Pb2Si5Ge5 in No. 6, 1 + 1 superlattice
functional: PET-OMat-S (machine-learned potential)
elastic Debye temperature: 297.0 K

Y2Ir2AlGa2 in No. 8
functional: MACE-MPA-0 (machine-learned potential)
elastic Debye temperature: 285.7 K

Ni2BC in Amm2, 1 + 1 superlattice
functional: PET-OMat-S (machine-learned potential)
elastic Debye temperature: 480.7 K

CaMgPb2P4 in No. 82, 1 + 1 superlattice
functional: PET-OMAD-S+D3(BJ) (machine-learned potential)
elastic Debye temperature: 159.9 K

YScC3N6 in No. 8, 1 + 1 superlattice
functional: PET-OMAD-S (machine-learned potential)
elastic Debye temperature: 552.3 K

Rh6FeIr in No. 187, 1 + 1 superlattice
functional: MACE-MPA-0 (machine-learned potential)
elastic Debye temperature: 426.3 K

AlGaN2 in No. 156, 3 + 3 superlattice
functional: r2SCAN
elastic Debye temperature: 752.6 K

Ti2WAl2Ga in C2/m
functional: PET-OMat-S (machine-learned potential)
elastic Debye temperature: 452.5 K

CaCdSi2O6 in No. 123, 1 + 1 superlattice
functional: PBEsol
elastic Debye temperature: 780.7 K

YSiGe in No. 119, 1 + 1 superlattice
functional: PET-OMat-S (machine-learned potential)
elastic Debye temperature: 259.0 K

CaAuZn in No. 62
functional: SevenNet-l3i5 (machine-learned potential)
elastic Debye temperature: 158.3 K

CdTiAlGa in No. 47, 1 + 1 superlattice
functional: r2SCAN
elastic Debye temperature: 409.5 K

Cu2InAlS2TeSe in No. 1, 1 + 1 superlattice
functional: PET-MAD-S 1.6 (machine-learned potential)
elastic Debye temperature: 266.5 K

V3Cr3Sn2 in No. 155, 1 + 1 superlattice
functional: SevenNet-0 (machine-learned potential)
elastic Debye temperature: 278.4 K

TaNbAsP in Cm, 1 + 1 superlattice
functional: PET-MAD-S 1.6 (machine-learned potential)
elastic Debye temperature: 420.9 K

Pd2Pt2NiCu3 in No. 99, 1 + 1 superlattice
functional: EAM (force field)
elastic Debye temperature: 275.7 K

Zr3Ti3CN2 in No. 157, 1 + 1 superlattice
functional: MACE-MPA-0 (machine-learned potential)
elastic Debye temperature: 426.2 K

Sc2InAlN4 in No. 6
functional: GAM
elastic Debye temperature: 526.2 K

Ca6Mg2CN in No. 123, 1 + 1 superlattice
functional: HSE06
elastic Debye temperature: 389.1 K

Hf3Zr3Ru4Ir2 in No. 51, 2 + 2 superlattice
functional: PBEsol
elastic Debye temperature: 310.1 K

Sr2Ag2Bi2Se3S3 in No. 6, 1 + 1 superlattice
functional: SevenNet-0+D3(BJ) (machine-learned potential)
elastic Debye temperature: 182.7 K

Ba3SrCa4Sn2Si2 in No. 6, 1 + 1 superlattice
functional: PET-OMat-S (machine-learned potential)
elastic Debye temperature: 226.6 K

Mo3W3Ge2 in R32, 1 + 1 superlattice
functional: PET-MAD-S 1.6 (machine-learned potential)
elastic Debye temperature: 403.4 K

ZrRu2Ge2 in No. 139
functional: PBEsol
elastic Debye temperature: 334.7 K

NiSiGe in No. 123, 2 + 2 superlattice
functional: r2SCAN
elastic Debye temperature: 363.4 K

Ga4Se3STe2 in No. 8
functional: SevenNet-l3i5 (machine-learned potential)
elastic Debye temperature: 169.7 K

AgCuAuInBi2 in No. 25, 1 + 1 superlattice
functional: PET-OMat-S (machine-learned potential)
elastic Debye temperature: 132.1 K

Ni6SnSb in No. 187, 1 + 1 superlattice
functional: PET-OMat-S (machine-learned potential)
elastic Debye temperature: 353.9 K

Y2SnGe in No. 12, 2 + 2 superlattice
functional: PBEsol
elastic Debye temperature: 312.5 K

FeCo3Ga2 in No. 65
functional: PET-OMat-S (machine-learned potential)
elastic Debye temperature: 420.9 K

Ca2PtRhSi2 in No. 115, 1 + 1 superlattice
functional: PET-OMat-S (machine-learned potential)
elastic Debye temperature: 325.2 K

SrCaGe2N2 in No. 99, 1 + 1 superlattice
functional: r2SCAN
elastic Debye temperature: 387.4 K